Computed values

At the GGA-PBEsol level, monoclinic HfO2 (P21/c) alloyed with Ti at 3.12% of the metal sites (zero stress, one Hf31TiO64 special quasirandom structure (SQS)) (remark: not checked against measurements) shows a relative energy (polar Pca2_1 phase = 0) of -62.7 meV per formula unit.

At the GGA-PBEsol level, tetragonal (P42/nmc) ZrO2 with Al on 3.12% of the cation sites and F on 1.56% of the anion sites (stress-free, one quasi-random Zr31AlO63F cell) (remark: the same calculation in r2SCAN+rVV10 missed its lab check) shows a relative energy (polar Pca2_1 phase = 0) of 17.0 meV per formula unit.

At the DFT-LDA level, m-HfO2 (space group P21/c) with substitutional La at 6.25% and Y at 6.25% of cation sites plus charge-compensating vacancies at 3.12% of O sites (zero stress, one Hf28La2Y2O62 special quasirandom structure (SQS)) (remark: not checked against measurements) shows a relative energy (polar Pca2_1 phase = 0) of -13.2 meV per formula unit.

At the r2SCAN meta-GGA level, monoclinic (P21/c) ZrO2 with Y on 12.5% of the cation sites and Mo on 6.25% of the cation sites (stress-free, one quasi-random Zr26Y4Mo2O64 cell) (remark: not checked against measurements) shows a relative energy (polar Pca2_1 phase = 0) of -32.5 meV per formula unit.

According to GGA-PBEsol, Zr:HfO2, tetragonal P42/nmc, 50% cation-site substitution, dopants ordered into adjacent cation planes in turn perpendicular to the polar-phase b axis (Hf16Zr16O64 supercell, zero stress) (remark: the same calculation in r2SCAN+rVV10 missed its lab check) has a relative energy (polar Pca2_1 phase = 0) of 50.9 meV per formula unit.

According to r2SCAN meta-GGA, HfO2 in the antipolar Pbca phase with Sc substituting on 6.25% of cation sites and O-site vacancies on 1.56% (compensating) plus 3.12% (uncompensated) of O sites (zero stress, one Hf30Sc2O61 special quasirandom structure (SQS)) (remark: not checked against measurements) has a relative energy (polar Pca2_1 phase = 0) of -11.3 meV per formula unit.

According to r²SCAN+rVV10, monoclinic (P21/c) ZrO2 with Mg on 3.12% of the cation sites and compensating vacancies on 1.56% of the O sites (stress-free, one quasi-random Zr31MgO63 cell) (remark: not checked against measurements) has a relative energy (polar Pca2_1 phase = 0) of -33.8 meV per formula unit.

At the HSE06 on r²SCAN+rVV10 geometries level, (La, Ta)-codoped t-HfO2 (P42/nmc) with dopants on 3.12% and 3.12% of cation sites, respectively (zero stress, one Hf30LaTaO64 special quasirandom structure (SQS)) (remark: the same calculation in r2SCAN+rVV10 missed its lab check; the tetragonal cell is distorted, and is tetragonal only on average) shows a relative energy (polar Pca2_1 phase = 0) of 61.7 meV per formula unit.

According to r²SCAN+rVV10, La/Nb co-substituted HfO2 (monoclinic, P21/c) with cation fractions of 12.5% and 12.5%, respectively (zero stress, one Hf24La4Nb4O64 special quasirandom structure (SQS)) (remark: not checked against measurements) has a relative energy (polar Pca2_1 phase = 0) of 9.1 meV per formula unit.

According to HSE06 on r²SCAN+rVV10 geometries, P42/nmc tetragonal HfO2, Y on 6.25% of cation sites, compensating O vacancies on 1.56% of O sites (zero stress, one Hf30Y2O63 special quasirandom structure (SQS)) (remark: the same calculation in r2SCAN+rVV10 missed its lab check) has a relative energy (polar Pca2_1 phase = 0) of 39.2 meV per formula unit.

At the r²SCAN+rVV10 level, antipolar orthorhombic Pbca HfO2 with a tellurium cation fraction of 6.25% (zero stress, one Hf30Te2O64 special quasirandom structure (SQS)) (remark: not checked against measurements) shows a relative energy (polar Pca2_1 phase = 0) of -7.2 meV per formula unit.

At the GGA-PBEsol level, Lu/Nb co-substituted HfO2 (monoclinic, P21/c) with cation fractions of 3.12% and 3.12%, respectively (zero stress, one Hf30LuNbO64 special quasirandom structure (SQS)) (remark: not checked against measurements) shows a relative energy (polar Pca2_1 phase = 0) of -58.8 meV per formula unit.

At the HSE06 on r²SCAN+rVV10 geometries level, tetragonal (P42/nmc) ZrO2 with In on 6.25% of the cation sites and Ta on 6.25% of the cation sites (stress-free, one quasi-random Zr28In2Ta2O64 cell) (remark: the same calculation in r2SCAN+rVV10 missed its lab check) shows a relative energy (polar Pca2_1 phase = 0) of 34.7 meV per formula unit.

According to r²SCAN+rVV10, monoclinic (P21/c) Hf0.5Zr0.5O2 with Ge on 9.38% of the cation sites (stress-free, one quasi-random Zr15Hf14Ge3O64 cell) (remark: not checked against measurements) has a relative energy (polar Pca2_1 phase = 0) of -28.8 meV per formula unit.

At the HSE06 on r²SCAN+rVV10 geometries level, Hf0.5Zr0.5O2 in the tetragonal P42/nmc phase with 25% cerium substitution on the cation sublattice (zero stress, one Hf12Zr12Ce8O64 special quasirandom structure (SQS)) (remark: the same calculation in r2SCAN+rVV10 missed its lab check) shows a relative energy (polar Pca2_1 phase = 0) of 6.4 meV per formula unit.

At the GGA-PBEsol level, antipolar orthorhombic (Pbca) Hf0.5Zr0.5O2 with Y on 6.25% of the cation sites, Ti on 3.12% of the cation sites and compensating vacancies on 1.56% of the O sites (stress-free, one quasi-random Zr15Hf14Y2TiO63 cell) (remark: not checked against measurements) shows a relative energy (polar Pca2_1 phase = 0) of -7.3 meV per formula unit.